Calculated properties

Q: What does DFT-r2SCAN give for Ta2VN3 (P-6)?
A: The lattice constant a is 5.114 Å, the lattice constant c is 2.839 Å, the density is 11.75 g/cm³, the mean distance to the nearest neighbour is 2.053 Å and the mean distance from V to its 6 nearest neighbours is 2.097 Å.

Q: What does HSE06@PBE give for Ga substituting for B in wurtzite BP (P63mc) (1 in 18)?
A: The calculated widest gap near the Fermi level is 1.731 eV and the calculated gap between filled and empty levels is 1.731 eV.
In the lab, undoped BP (zinc blende, F-43m) shows a band gap of 2.0 eV.